DFT results

* gaseous Mo(NH2NH)Br3: PBE0-D3(BJ)//ωB97X-D3(BJ) (remark: the singlet is spin-contaminated, so the true gap may be twice this) energy of the singlet relative to the triplet 33.2 kJ/mol
* gaseous Re(SiH2Cl)Cl4: r2SCAN-D4//ωB97X-D3(BJ) (remark: the singlet is spin-contaminated, so the true gap may be twice this; strong spin-orbit coupling is left out) energy of the singlet relative to the triplet 32.9 kJ/mol